Computed values

Task: estimate the HSE06 result for P at the Cd position (P_Cd) in zinc blende cadmium sulphide (remark: this charge state isn't settled).
Answer: shortest P–S bond length, q = +3 2.08 Å, displacement of P from the lattice site in charge state +3 0.02 Å, shortest P–S bond length, q = +1 2.18 Å and displacement of P from the lattice site in charge state +1 0.11 Å

Q: What does DD-RSH-CAM give for P at the Mo position (P_Mo) in 2H-molybdenum disulphide (remark: this charge state isn't settled)?
A: The shortest P–S bond length, q = 0 is 2.19 Å, the displacement of P from the lattice site in charge state 0 is 0.63 Å, the shortest P–S bond length, q = -1 is 2.20 Å, the displacement of P from the lattice site in charge state -1 is 0.61 Å, the shortest P–S bond length, q = -3 is 2.27 Å and the displacement of P from the lattice site in charge state -3 is 0.54 Å.